Calculated properties

Y2Te2Se, 2D sheet, bilayer, parallel stacking, Te over Te / HSE06 / ionization energy 6.23 eV
PdSnTe2 (P21/m) / PET-OMAD-S (machine-learned potential) / volume 27.0 Å³/atom
PdPtGeSi (Pm), 1/1 SL / PET-OMAD-S (machine-learned potential) / shear modulus (Hill average) 57.43 GPa / Young's modulus (Hill average) 153.6 GPa / highest zone-centre vibration of the computed cell 360.2 cm⁻¹ / Poisson's ratio (Hill average) 0.337 / longitudinal speed of sound in a polycrystal 4.641 km/s / transverse speed of sound in a polycrystal 2.299 km/s
GeBi2Te4, 2D sheet, bilayer, one layer rotated by 180°, Te directly above Bi / rev-vdW-DF2 / lattice constant a 4.316 Å / mean distance to the nearest neighbour 3.033 Å / height between the outermost atoms 25.56 Å / spacing of the two layers' centres 14.25 Å